Simulation summary

compound & space group & case & functional & remark & result & measured \\
\hline
HfZr$_{3}$Se$_{8}$ (hafnium zirconium selenide) & Pm, no. 6 & - & DFT (PBE) & - & volume 23.9 Å³ per atom & - \\
Mg$_{2}$LiPd intermetallic & Fm$\bar{3}$m, no. 225 & fixed Mg$_{2}$PtPd cell & WC & - & density of states within about 0.2 eV of the Fermi level 0.383 states/eV per atom; mean Fermi velocity 8.462 10⁵ m/s & - \\
GeSe & - & nanosheet, +1.5% equibiaxial in-plane strain & DFT (PBEsol) & - & ionization potential 4.52 eV & - \\
TiMo$_{2}$S$_{6}$ (titanium molybdenum sulfide) & - & nanosheet & DFT (PBEsol) & - & mean distance to the nearest neighbour 2.380 Å; height between the outermost atoms 3.356 Å; lattice constant a 3.186 Å; lattice constant b 16.74 Å; mean distance from the Mo site to its 6 nearest neighbours 2.423 Å & - \\
AlAsO$_{4}$ & I$\bar{4}$, no. 82 & - & vdW-DF-C09 & - & calculated smallest direct gap 4.295 eV & - \\
RbTiOSe & Pmm2, no. 25 & - & DFT (PBE) & - & lattice constant a 3.579 Å; lattice constant b 4.360 Å; lattice constant c 6.629 Å; density 3.664 g/cm³; mean distance to the nearest neighbour 2.309 Å & - \\
Fe4Ni & I4/mmm & - & PET-OMat-S (machine-learned potential) & without LO-TO splitting & highest zone-center phonon frequency 297 cm⁻¹ & - \\
La$_{2}$ScIn$_{9}$ intermetallic & P$\bar{3}$m1, no. 164 & biaxially strained by +3% in the (0001) plane & DFT (PBEsol) & - & density of states within about 0.4 eV of the Fermi level 0.513 states/eV per atom; mean in-plane stress, positive in tension 2.667 GPa & - \\
Mg$_{6}$Sb$_{3}$As & R$\bar{3}$m, no. 166 & external pressure of 2 GPa & TPSS & - & volume 26.7 Å³ per atom & - \\
ZnSnPAs & I2$_{1}$2$_{1}$2$_{1}$, no. 24 & biaxially strained by -1% in the (001) plane & PET-MAD-S 1.6 (machine-learned potential) & - & volume 23.7 Å³ per atom & - \\
CrMnO$_{4}$ (chromium manganese oxide) & Cmmm, no. 65 & external pressure of 15 GPa & DFT (PBE) & - & density of states within about 0.2 eV of the Fermi level 0.325 states/eV per atom; spin polarisation near the Fermi level -69.45 %; largest spin moment on one atom 2.232 μB & - \\
clausthalite (PbSe) & - & - & DFT (PBEsol) & - & melting point 1277 K & melting point 1065 °C (congruent, liquidus maximum at 50.005 at.% Se) \\
Pb$_{4}$SSe$_{2}$Te & R3m, no. 160 & biaxially strained by -1% in the (0001) plane & DFT (PBE) & - & mean electron effective mass 0.14 electron masses & - \\
Cs$_{4}$PtPdF$_{12}$ (cesium platinum palladium fluoride) & R$\bar{3}$m, no. 166 & - & DFT (PBE) & - & formation energy -2.18 eV per atom & - \\
L10 VIr & P4/mmm, no. 123 & biaxially strained by -0.75% in the (001) plane & DFT (PBEsol) & - & density of states within about 0.2 eV of the Fermi level 1.069 states/eV per atom; mean Fermi velocity 4.634 10⁵ m/s; energy relative to the unstrained cell 1.947 meV/atom; mean in-plane stress, positive in tension -2.396 GPa & - \\
Ge$_{3}$Si$_{3}$N$_{8}$ & Pm, no. 6 & uniaxial strain ε = +1% along [001] & DFT-LDA & - & calculated band gap 3.17 eV & - \\